Simulation summary

r²SCAN run on Zr2Ni17 (P63/mmc) finished: electronic DOS at the Fermi energy normalised by its emptier-side mean = 1.335, electronic density of states (DOS) averaged over the emptier side = 0.73 per eV per atom
r²SCAN run on Li2SnTe3 (Cc) finished: shear modulus = 9 GPa, Young's modulus = 24 GPa
r²SCAN run on KCu2Sb2 (C2/m, monoclinic) finished: shear modulus = 28.4 GPa, Young's modulus = 70 GPa
r²SCAN run on PdBe5 (F-43m, cubic) finished: shear modulus = 142 GPa, Young's modulus = 325 GPa
HSE06 run on stannite copper cadmium tin selenide (I-42m, tetragonal) finished: calculated E_g = 0.6 eV [observed: band gap 0.96 eV (tetragonal)]
HSE06 run on Mg7Hf(BO3)6 (R-3, rhombohedral) finished: calculated E_g = 6.4 eV
r²SCAN+rVV10 run on ZnPdSeO6 (P-31c, trigonal) finished: ΔE_f = -0.8 eV per atom
r²SCAN run on Ag2CdSiTeS3 (Cm, monoclinic), (001) slab finished: surface energy per unit area = 0.3 J/m^2
HSE06 run on LiNiMnO4 (Imma, orthorhombic) finished: mean atomic volume = 9 Å³ per atom
r²SCAN+rVV10 run on PbSn3Te4 (Pm-3m, cubic) finished: ΔE_f = -0.3 eV per atom
r²SCAN run on HfZr2Rh3 (Immm, orthorhombic) finished: shear modulus = 62 GPa, Young's modulus = 167 GPa
r²SCAN+rVV10 run on BaSI (C2/m, monoclinic) finished: magnetic moment = 0.0 μB/atom